optPBE-vdW run on TaNb₇N₅ (Amm2, no. 38) finished: average DOS within approximately ±0.4 eV of the Fermi level = 0.539 states/eV per atom
r²SCAN run on Sc6AsS5 (C2/m), Ti substituting for Sc (site 2 of 2), 16.7% Ti finished: average DOS within approximately ±0.4 eV of the Fermi level = 0.447 states/eV per atom